First-principles data

## EuWF6 (space group No. 12)
r2SCAN+U results
first-neighbor distance r(W–F): 1.99 angstrom
first-neighbor distance r(Eu–F): 2.32 angstrom

## Y3Mg2Zn (space group No. 123)
DFT-r2SCAN results
reflectivity for light of wavelength 450 nm: 50 %
reflectivity for light of wavelength 550 nm: 53 %
reflectivity for light of wavelength 633 nm: 54 %
reflectivity for light of wavelength 650 nm: 54 %

## RbTlAgF3 (space group P21/m)
DFT-r2SCAN results
electron band mass: 0.89 m₀

## C14H28N4O18S2V2 (space group P-1)
r2SCAN+rVV10 shifted to the HSE06 gap results
static index of refraction (electronic only): 1.64
electronic dielectric constant: 2.68
RI at 589 nm: 1.65
long-wavelength Δn: 0.086
Δn(589 nm): 0.092
constringence: 53

## TaCo3Ga2 (space group No. 164)
DFT-r2SCAN results
product of resistivity and electron mean free path along the least favourable axis: 40.9 ×10⁻¹⁶ Ω m²
transport spin polarization: 88 %

## Sr3BiO6 (space group No. 148)
DFT-r2SCAN results
principal EFG component Vzz at the Bi site: -5.78 ×10²¹ V/m²
EFG asymmetry parameter η at the Bi site: 0.00
Bi quadrupolar coupling magnitude: 59.0 MHz
highest Bi NQR frequency: 9.84 MHz
principal EFG component Vzz at the O site: 6.20 ×10²¹ V/m²
EFG asymmetry parameter η at the O site: 0.51

## Rb4ClF3 (space group No. 65)
r2SCAN+rVV10 results
E_f: -2.71 eV per atom

## Ti5RhSb2 (space group No. 140)
DFT-r2SCAN results
E_f: -0.58 eV per atom

## Li3Sc2VO6 (space group P-1)
r2SCAN+U results
separation of the two highest valence bands in the VBM spin channel: 0.00 eV

## Ti5NbMn4 (space group No. 123)
DFT-r2SCAN results
plasma frequency: 4.27 eV
√⟨v_F²⟩: 3.45 ×10⁵ m/s
product of electrical resistivity ρ and carrier mean free path λ: 9.77 ×10⁻¹⁶ Ω m²
minimum plasma energy ħω_p: 1.55 eV
ωp,max: 5.11 eV
ρ0λ along the best axis: 6.78 ×10⁻¹⁶ Ω m²

## WCoP (space group No. 62)
DFT-r2SCAN results
bulk modulus: 290 GPa

## VZnSn4 (space group No. 124)
DFT-r2SCAN results
average V Bader charge: 0.56 e
average Zn Bader charge: 0.05 e
average Sn Bader charge: -0.15 e